BaCoWO₆ [P312, no. 149], transition: Néel by r2SCAN+U fit to orders → MFA antiferromagnetic transition temperature T_N by energy-mapping analysis 9 K, paramagnetic Curie temperature θp by total-energy mapping of magnetic orders 0.0 K, spin-wave bandwidth from exchange constants fitted to magnetic orderings 7 meV, spin-wave speed c from a spin model fitted to the energies of magnetic orderings 2.0 km/s
TlNiCl3 [Pm-3m] by r2SCAN+U+rVV10 fit to orders, mean field → MFA antiferromagnetic transition temperature T_N by energy-mapping analysis 525 K